Simulation summary

OH-terminated amorphous HfO2 (6.7 OH nm⁻²), (cyclopentadienyl)tris(dimethylamido)hafnium adsorbed on a full inhibitor layer of trimethoxy(phenyl)silane (bound by SiPh(OMe)3 + H* → SiC8H11O2* + CH4O; 2.5 per nm²), less one molecule per cell,, 1.19 nm² surface unit cell; transition-state theory on HSE06-D3(BJ)//r2SCAN+rVV10 (remark: not checked against measurements; one patch of a glass that a learned potential made; the reference layer relaxed to a lower form; with estimated vibrations); Arrhenius E_des for intact molecular desorption at 250 °C: 1.04 eV; log10 of the molecular desorption rate constant in s⁻¹ at 150 °C: 6.7; log10 of the molecular desorption rate constant in s⁻¹ at 250 °C: 9.1; log10 of the molecular desorption rate constant in s⁻¹ at 350 °C: 10.7